crystal, symmetry, system, theory, remark, result
CrP2, -, "(100) film, about 7 Å thick, with W for the outermost Cr", GGA-PBEsol, -, D(E) averaged from about 0.2 eV below to about 0.2 eV above EF 0.534 states/eV per atom
TaGe2, P3212, "Zn substituting for Ge, 1 in 18", HSE, "doubtful: the average over energy may be far from the value at the Fermi level itself, and can even change the other way", D(E) averaged from about 0.4 eV below to about 0.4 eV above EF 0.245 states/eV per atom
Ni₃InAl₂, -, "(110)-cut slab, about 8 Å thick (on the ordered crystal's own axes), with Mg for the outermost Al", GGA-PBEsol, -, average nearest-neighbor distance ⟨dNN⟩ 2.453 Å; vertical height h between the lowest and highest atoms 6.884 Å; dNN between a substituted site and the rest of the film 2.568 Å
Pt3SeS5, Cm, "sheet, 2 layers", N12-SX, doubtful, conduction band minimum below the vacuum level 3.9 eV
V2Pt3Zn, P4/mmm, "(101) surface, 10.6 Å film", r²SCAN, doubtful, work function 4.4 eV
Ta₅W₄Mo (101) surface, "P4/mmm, no. 123", 12.6 Å film, BEEF-vdW, doubtful: it includes the strain energy of another functional's geometry, surface formation energy 3.5 J/m²
silica (SiO₂), "Ama2, no. 40", "N_O defect (site 3 of 3), 1 in 24", r2SCAN+D3(BJ), -, net μ_spin per cell 1 μB; maximum local spin moment 0.547 μB
In₂Ga₄Te₃S₃, "Cm, no. 8", -, MACE-MPA-0+D3(BJ) (machine-learned potential), -, enthalpy of formation -0.4 eV atom⁻¹